Computed values

According to rev-vdW-DF2, WReS4 [P-6m2] has a density of 7.750 g/cm³, a mean distance to the nearest neighbour of 2.411 Å, a lattice constant a of 3.177 Å, a lattice constant c of 12.22 Å and a mean distance from the W site to its 6 nearest neighbours of 2.419 Å.

At the SevenNet-l3i5 (machine-learned potential) level, CuCo7 [P4/mmm] shows a shear modulus (Hill average) of 67.33 GPa, a Young's modulus (Hill average) of 176.5 GPa, an elastic constant C11 of 188.5 GPa, an elastic constant C12 of 136.1 GPa, an elastic constant C13 of 138.6 GPa and an elastic constant C33 of 198.0 GPa.